Computed values

Calculations on Tc₃CO (#164) with PBEsol yield a theoretical VBM–CBM gap of 0.00 eV.